Simulation summary

- α-quartz GeO2 (space group P3121), Al on Ge's site next to P on Ge's site, charge 0, C1 symmetry, local vibrational mode: the 2nd highest of 12, mainly a stretch of O-P: r2SCAN meta-GGA (remark: its lab check passed, but had no case like this) harmonic wavenumber shift Δν for ¹⁸O-for-¹⁶O substitution at one oxygen atom 1.55 Å from the defect's phosphorus -44.1 cm^-1
- A-type La₂O₃, interstitial hydrogen complexed with aluminum incorporated on the lanthanum sublattice, charge -1, Cs symmetry, local vibrational mode: the 3rd highest of 7: r2SCAN meta-GGA harmonic wavenumber shift Δν for ¹⁸O-for-¹⁶O substitution at one oxygen atom 1.78 Å from the defect's aluminum -2.4 cm^-1
- AlN, silicon incorporated on the aluminum sublattice complexed with boron incorporated on the aluminum sublattice, charge 0, C1 symmetry, local vibrational mode: the 3rd highest of 3, mostly of atoms other than the defect's B and Si, in a phonon gap: r2SCAN meta-GGA (remark: its lab check passed, but had no case like this) Δω_harm (¹¹B→¹⁰B at defect B) 2.7 cm^-1, ν_harm(¹⁵N) − ν_harm(¹⁴N) for substitution of one N at a distance of 1.60 Å from the defect B -8.1 cm^-1
- GaAs, tin incorporated on the gallium sublattice complexed with carbon incorporated on the arsenic sublattice, charge 0, C3v symmetry, local vibrational mode: the highest of 2, 2-fold degenerate: r2SCAN meta-GGA ¹²C→¹³C isotope shift of the harmonic frequency for the defect's C atom -20.5 cm^-1
- bixbyite In2O3 (space group Ia-3), Si on In's site next to a vacancy of In, charge -2, C1 symmetry, local vibrational mode: the 3rd highest of 4: r2SCAN meta-GGA (remark: its lab check passed, but had no case like this) Δω_harm (²⁸Si→³⁰Si at defect Si) -9.7 cm^-1
- beta-Ga₂O₃, zinc incorporated on the gallium sublattice complexed with sulfur incorporated on the oxygen sublattice, charge +3, at a 6-fold site of Ga and a 4-fold site of O, C1 but nearly Cs symmetry, local vibrational mode: the highest of 2: r2SCAN meta-GGA (remark: its lab check passed, but had no case like this) vibrational isotope shift Δν in the harmonic approximation with the defect's S changed from ³²S to ³⁴S -6.6 cm^-1
- cubic Y2O3 (space group Ia-3), Al on Y's site next to N on O's site, charge +2, C1 symmetry, local vibrational mode: the 4th highest of 5: r2SCAN meta-GGA (remark: its lab check passed, but had no case like this) isotopic shift in harmonic frequency on replacing the defect's ¹⁴N with ¹⁵N -2.0 cm^-1, harmonic wavenumber shift Δν for ¹⁸O-for-¹⁶O substitution at one oxygen atom 1.81 Å from the defect's aluminum -21.8 cm^-1
- 2H-WSe₂, nitrogen incorporated on the selenium sublattice complexed with nitrogen incorporated on the selenium sublattice, 2H polytype, at the measured lattice, charge 0, Cs symmetry, local vibrational mode: the highest of 8, shared by the defect's N and N: r2SCAN meta-GGA Δω_harm (¹⁴N → ¹⁵N at both defect N sites) -20.0 cm^-1
- MgO (space group Fm-3m), B on Mg's site next to a vacancy of O, charge +2, Cs symmetry, local vibrational mode: the highest of 4: r2SCAN meta-GGA (remark: its lab check passed, but had no case like this) Δω_harm (¹¹B→¹⁰B at defect B) 42.0 cm^-1, harmonic wavenumber shift Δν for ¹⁸O-for-¹⁶O substitution at one oxygen atom 1.40 Å from the defect's boron -9.2 cm^-1
- diamond-cubic Ge (space group Fd-3m), N on Ge's site next to interstitial O, at the measured lattice, charge -1, C1 symmetry, local vibrational mode: the 3rd highest of 4: r2SCAN meta-GGA isotopic shift in harmonic frequency on replacing the defect's ¹⁴N with ¹⁵N -17.7 cm^-1